crystal	symmetry	case	theory	result
Ir4Pt	No. 71	193Ir Mössbauer spectrum	r²SCAN	mean isomer shift against Ir metal -0.12 mm/s
Sc2ZrZn8	No. 71	-	r²SCAN	interband ε2 (0.5 eV) 71; interband ε2 (0.75 eV) 50; interband ε2 (1 eV) 38; interband ε2 (1.25 eV) 25; interband ε2 (1.5 eV) 20; interband ε2 (2 eV) 22
BaAl2TeO6	No. 15	-	r²SCAN	r2SCAN gap without the coupling 3.75 eV
LaErS3	P21/m	-	r²SCAN	elastic constant (C44) 46.5 GPa; elastic constant (C55) 30.8 GPa; elastic constant (C66) 37.6 GPa; elastic constant (C15) -5.1 GPa; elastic constant (C25) -4.1 GPa; elastic constant (C35) 1.0 GPa
C8H34Co4N4O18P6	No. 2	-	r2SCAN+rVV10	mean Bader basin volume (N) 10.8 Å³; mean Bader basin volume (H) 6.2 Å³; mean Bader basin volume (Co) 11.8 Å³; mean Bader basin volume (C) 8.6 Å³; mean Bader basin volume (P) 3.8 Å³; mean Bader basin volume (O) 17.2 Å³
Ca10Pt7Si3	No. 193	-	r²SCAN	electrons per atom (filled shells, Pt 5d) 9.4; band centre from the Fermi level (filled shells, Pt 5d) -3.29 eV; electrons per atom (filled shells, Si 3p) 3.5; band centre from the Fermi level (filled shells, Si 3p) -3.04 eV
BaSrCu2Sb2	No. 164	-	r2SCAN+rVV10	field gradient Vzz (Ba) -4.24 ×10²¹ V/m²; field gradient's asymmetry (Ba) 0.00; quadrupole coupling size (Ba) 24.2 MHz; highest NQR line (Ba) 12.1 MHz; field gradient Vzz (Sr) -0.89 ×10²¹ V/m²; field gradient's asymmetry (Sr) 0.00
Au3In4	C2/m	-	r²SCAN	absorption of a small sphere in water (400 to 700 nm) 9.9 μm²/μm³; absorption of a small sphere in water (700 to 1350 nm) 3.5 μm²/μm³
SrHfS3 (strontium hafnium sulfide)	No. 26	-	r²SCAN	electron mass (along a) 0.22 m_e; electron mass (along b) 0.45 m_e; electron mass (along c) 0.47 m_e
InZr5S8	No. 12	-	r²SCAN	elastic constant (C44) 29.8 GPa; elastic constant (C55) 27.6 GPa; elastic constant (C66) 34.7 GPa; elastic constant (C15) 1.8 GPa; elastic constant (C25) 2.7 GPa; elastic constant (C35) 11.3 GPa
CdO	Pm-3m	-	r²SCAN	absorption of a small sphere in water (400 to 700 nm) 8.6 μm²/μm³; absorption of a small sphere in water (700 to 1350 nm) 2.7 μm²/μm³
Ba8AuSb5	I-4	-	r2SCAN+rVV10	electron density of states mass 6.4 m_e; effective density of conduction states at 300 K 4.1e+20 per cm³; distance to the next conduction band 0.04 eV; hole mass 1.3 m_e; hole density of states mass 3.1 m_e; effective density of valence states at 300 K 1.3e+20 per cm³
CaPt2Al2	P4/nmm	-	r²SCAN	nearest neighbours (Pt–Al) 2.50 Å; nearest neighbours (Ca–Pt) 3.18 Å
AgAl2O2(PO4)	No. 15	-	r2SCAN shifted to the HSE06 gap	refractive index at 589 nm (at 5° from a) 1.66; refractive index at 589 nm (along b) 1.67; refractive index at 589 nm (nearly perpendicular to the ab plane) 1.69
TaV6Al	No. 38	-	r²SCAN	log moment slope with log volume 11.0; hydrostatic bulk modulus 151 GPa
Ag2HgGeSe2S2	No. 42	-	GW (G₀W₀@HSE06)	calculated band gap 1.09 eV